{"compound": "yttrium aluminum oxide (YAlO3)", "space_group": "Cc, #9", "method": "GGA-PBE", "average nearest-neighbor distance at the 5-coordinate Y site [Å]": 2.270}